DFT results

When an intermediate of the gas-phase ligand exchange Mo(CH3)3F3 + Al(CH3)3 → Mo(CH3)4F2 + Al(CH3)2F (singlet, with both the old and the new bonds) is calculated with ωB97X-D3(BJ), the Mo–F distance (bond broken in the reaction) is 2.21 angstrom, the Mayer bond index of the Mo-F bond that the reaction cleaves is 0.29, the Al–C distance (bond broken in the reaction) is 2.16 angstrom, the Mayer bond index of the Al-C bond that the reaction cleaves is 0.47, the Mo-C bond distance (bond that forms during the reaction) is 2.42 angstrom and the Mo-C MBO (bond formed on reaction) is 0.65.